Computed values

1. gaseous Hf(CH2Ph)Cl2, name: (benzyl)dichlorohafnium: ωB97M-V//ωB97X-D3(BJ) (remark: not checked against measurements) AEA (anion rearranges) 1.77 eV